Computed values

When AgCu3O2 in R-3m is calculated with HSE06, the calculated largest Eg near the Fermi energy is 1.915 eV and the calculated occupied-unoccupied gap is 1.915 eV.
We ran PBEsol on Ta3Nb3PN5 in C2 and found that its D_calc is 11.10 g cm⁻³, its average nearest-neighbor distance is 2.204 angstrom, its lattice parameter along the a axis is 4.190 angstrom, its lattice parameter b is 10.47 angstrom, its c-axis lattice parameter is 6.588 angstrom and its lattice parameter β (conventional cell) is 107.2 °.
We ran PBE on a two-dimensional crystal of HfS2 in P63mc (4-layer-thick film) (remark: doubtful) and found that its electron affinity (EA) is 5.26 eV.
When a neutral Ge vacancy (14-fold site) in TiNbGe4 in F222 (supercell size: 36 atoms) is calculated with r2SCAN, the mean outward NN displacement Δr around the defect is -0.059 angstrom and the displacement d_max of the most displaced host atom is 0.261 angstrom.
When zinc-blende SiGe is calculated with r2SCAN, the ΔEf is 0.02 eV/atom.
We ran r2SCAN on the (11-20) InN surface (7.2 Å slab) and found that its electron affinity (EA) is 4.75 eV. In experiments on InN (P63mc), the electron affinity is 5.8 eV.
We ran r2SCAN on the (11-20) MgZnO2 surface in P-6m2 (7.0 Å slab) and found that its electron affinity (EA) is 3.12 eV.
We ran MACE-MPA-0 (machine-learned potential) on SnGe in I-4m2 and found that its mixing energy relative to Sn and Ge in the I41/amd structure is 27.63 meV atom⁻¹.